Simulation summary

* Cu (Fm-3m), Fe diffusion via vacancies, substitutional on the Cu site, paired with V_Cu: RPBE on r2SCAN geometries (remark: not checked against measurements) migration barrier in all three dimensions 0.73 eV, peak energy of the highest impurity–vacancy exchange step, measured from the most strongly bound impurity–vacancy pair 0.73 eV, solute–vacancy binding energy (positive = attractive) 0.02 eV
* Ba2N (R-3m), r2SCAN-relaxed structure: HSE06 + Boltzmann transport with a constant mean free path (remark: not checked against measurements; without dispersion, so weakly bound layers or chains may lie too far apart) relative resistivity change in a transverse magnetic field (orbital effect, averaged over three axes, B times mean free path of 100 T nm) 0.36 %, relative resistivity change in a transverse magnetic field (orbital effect, averaged over three axes, B times mean free path of 1000 T nm) 21 %, ordinary (orbital) longitudinal magnetoresistance averaged over three axes at a field–mean-free-path product of 100 T nm 0.28 %, ordinary (orbital) longitudinal magnetoresistance averaged over three axes at a field–mean-free-path product of 1000 T nm 17 %
* amorphous InGaZnO4, O atom (bonded to 1 In and 2 Ga; 2.75 Å from the defect) at an O vacancy holding one H (charge -1; as H on metal; the missing O was bonded to 1 In, 1 Ga and 1 Zn; nearest metals In at 1.6 Å, Ga at 1.7 Å, Zn at 2.5 Å, Zn at 2.7 Å and Ga at 3.7 Å): HSE06 on r2SCAN geometries (remark: such values missed their lab check; a learned potential made the glass; metals trap two of the electrons, and in HSE06 such forms are almost never as stable as charge +1) oxygen-17 quadrupolar coupling C_Q 5.12 MHz
* Si, Li–vacancy complex (Li_i–v_Si), overall spin moment 2 μB when the defect charge is +1, 3 μB when it is 0: DD-r2SCAN (remark: the spin is unsure; such values missed their lab check) Franck–Condon relaxation energy in charge state +1 after a vertical transition from charge state 0 0.13 eV, S (q = +1, from the q = 0 geometry) 6.7, 1D effective phonon energy ħΩ, charge +1, +1/0 CCD 19 meV, Franck–Condon relaxation energy in charge state 0 after a vertical transition from charge state +1 0.16 eV, S (q = 0, from the q = +1 geometry) 5.9, 1D effective phonon energy ħΩ, charge 0, +1/0 CCD 27 meV
* amorphous Ga2O3, Ga atom (bonded to 5 O; 2.31 Å from the defect) at interstitial H (charge +1; as a hydroxyl; nearest metals Ga at 2.3 Å, Ga at 2.4 Å, Ga at 2.4 Å, Ga at 2.8 Å and Ga at 3.0 Å): r2SCAN meta-GGA (remark: such values missed their lab check; a learned potential made the glass) C_Q (e²qQ/h) of ⁷¹Ga 15.5 MHz, η_Q 0.71
* wurtzite polymorph of Al0.67Sc0.33N with 2.08 vacancies per 100 cation sites charge-balanced by 2.08 vacancies per 100 N sites, 0 GPa, one Al31Sc16N47 quasirandom supercell, spatially uniform +P to −P switching through P6_3/mmc: r2SCAN+rVV10 V_TS per cation 22.08 Å³, c/a ratio at the transition state 1.289, calculated VBM–CBM gap (at the transition state) 1.40 eV
* gas-phase ion-pair formation e⁻ + WCl5(OMe2) → WCl5⁻ + Me2O⁺ + e⁻: r2SCAN-D4//ωB97X-D3(BJ) (remark: not checked against measurements) thermochemical threshold at 0 K 7.13 eV
* V_O filled by two H in amorphous In-Ga-Zn-O, In:Ga:Zn = 3:1:1: r2SCAN meta-GGA (remark: a learned potential made the glass; not checked against measurements; the RPA puts such levels lower in energy) site-to-site standard deviation of the +2/0 thermodynamic transition level 0.28 eV, SD of the (+2/0) CTL over sites, with any downhill hop taken in both charge states 0.32 eV
* bare (100)-oriented germanium surface with asymmetric dimers in a primitive (2×2) pattern, surface Ge atom (bonded to 3 Ge, and to F of the adsorbate; 0.4 Å below the adsorbate-free surface's top heavy atom; one of 3 alike) beside reacted ClF3 (split into Cl (on Ge) and 3 × F (on Ge)), adsorbed at an areal density of 0.78/nm²: r2SCAN+rVV10 (remark: other products may be lower) d_min(Ge–Ge) 2.45 Å, d_max(Ge–Ge) 2.53 Å, Ge(surface)-F(adsorbate) bond distance 1.75 Å
* gas-phase reaction SiCl3OCH(CH3)2 → SiCl3OC(CH3)2 + H: ωB97M-V//PBE0-D3(BJ) (remark: not checked against measurements) heat of reaction, ΔH, at 298 K 400.5 kJ mol⁻¹
* AlH3 adsorbed on Al/Ni-terminated NiAl(110): detailed balance with unit sticking on rev-vdW-DF2 (remark: this method missed its lab check on binding energies) desorption rate constant at 200 °C, log10(k/s⁻¹) -5.3, desorption rate constant at 300 °C, log10(k/s⁻¹) -1.5, desorption rate constant at 400 °C, log10(k/s⁻¹) 1.1
* single Zn atom on Se-deficient freestanding monolayer 1H-WSe2, one Se atom removed from the top surface: HSE06+rVV10 on r2SCAN+rVV10 geometries (remark: not checked against measurements) permeation barrier across the sheet, referenced to the lowest-energy site 4.33 eV
* SiO2/Si(111), O atom (bonded to 2 Si at 1.59 to 1.60 Å with an angle of 167°; 3.0 Å from the defect's centre; 5.9 Å into the amorphous SiO2 from the interface) at interstitial H (charge +1; 5.1 Å into the amorphous SiO2 from the interface) in a stack: HSE06 hybrid DFT (remark: one small model of the interface) ground-state IAO charge of O -0.92 e
* reaction Ir(acac)3* + H* → Ir(acac)2* + Hacac* on Ir(111), Hacac: acetylacetone (enol), acac: acetylacetonate: optB88-vdW//rev-vdW-DF2 (remark: this method puts whole depositions too far uphill) surface reaction energy ΔE, each adsorbate in its own cell -0.87 eV
* reaction MoHCp(CO)3* + O* → MoH(cyclo[CCHCHCHCH])(CO)3* + OH* on Mo(110): harmonic transition-state theory on rev-vdW-DF2 (remark: this method missed its lab check on barriers; a much lower path may exist) log10 of the forward reaction rate per site in s⁻¹ at unit coverages and 200 °C -16.6, log10 of the forward reaction rate per site in s⁻¹ at unit coverages and 300 °C -11.2, log10 of the forward reaction rate per site in s⁻¹ at unit coverages and 400 °C -7.5, log₁₀(k_−1/s⁻¹), reverse step, per site with θ = 1 for each reacting adsorbate, T = 300 °C -3.9
* amorphous SiBCN with 8 at.% H (Si28B24N54C8H10 model), reaction B-C + HF → B-F + H-C of one molecule with one B-C bond, at one representative 1.61 Å B–C bond, attacked B coordinated by 2 N and 1 C, leaving C by 1 B and 3 Si at 102°, 110° and 132° to that bond: r2SCAN+rVV10 (remark: barely checked against measurements; the glass is a bond-switching model; this glass's gap and easiest reactions may be those of defects; probably about 0.2 eV too low, to judge by coupled cluster on molecules) barrier height ΔE‡ relative to the infinitely separated molecule and glass 1.27 eV, transition-state energy above the molecule's lowest state beside the bond 2.00 eV
* the gas-phase ion-pair formation e⁻ + NiHCl → NiCl⁺ + H⁻ + e⁻: ωB97M-V//ωB97X-D3(BJ) (remark: not checked against measurements) thermochemical threshold at 0 K 10.80 eV
* S adsorbed on free-standing monolayer 1T-SnS2: HSE06 hybrid DFT (remark: such sites, shapes and spins missed their lab check) total magnetic moment (spin only) in charge state +2 0.0 μB, total magnetic moment (spin only) in charge state +1 1 μB, total magnetic moment (spin only) in charge state 0 0.0 μB
* GaN, interstitial F, energetically preferred configuration in each charge state: DD-r2SCAN (remark: not checked against measurements) min eig(P_ij), elastic dipole tensor, q = +1, E_F − E_VBM = 0 (positive for expansion) 9.3 eV, middle of the three eigenvalues of the elastic dipole P, charge state q = +1, Fermi level pinned at the VBM, P > 0 for expansion 11.4 eV, elastic dipole tensor, max. principal value (q = +1, E_F at VBM, > 0 for expansion) 23.0 eV
* amorphous HfO2 with 6.7 OH/nm², tris(dimethylamino)(methyl)silane adsorbed, cell footprint 1.19 nm²: transition-state theory on optB88-vdW//r2SCAN+rVV10 (remark: not checked against measurements; one patch of a glass that a learned potential made) Arrhenius activation energy for molecular desorption (250 °C) 1.24 eV, log10[k_des,mol (s⁻¹)] at 150 °C 5.0, log10[k_des,mol (s⁻¹)] at 250 °C 7.8, log10[k_des,mol (s⁻¹)] at 350 °C 9.7, log10[k_des,mol (s⁻¹)] at 450 °C 11.1
* B2 adsorbed on Al-terminated Al3Ta(110): optB88-vdW//rev-vdW-DF2 (remark: the same calculation in rev-vdW-DF2 missed its lab check) formation energy w.r.t. BH3(g) + H2(g) -0.37 eV
* Σ9 [1-10] (11 11 -1)/(-1-11) ATGB in fcc Al: RPBE (remark: not checked against measurements) work of separation of the interface 1.19 J/m^2
* polar orthorhombic ZrO2 (space group 29) with a cation-site Ce fraction of 18.8%, zero stress, single Zr26Ce6O64 SQS, homogeneous polarization switching via the tetragonal phase: HSE06 on r2SCAN+rVV10 geometries calculated VBM–CBM gap (at the transition state) 3.86 eV
* gaseous RuHF3⁻, quartet, anion of: trifluorohydridoruthenium: B2GP-PLYP-D3(BJ)//ωB97X-D3(BJ) electronic energy of the S = 1/2 state relative to the S = 3/2 state 0.49 eV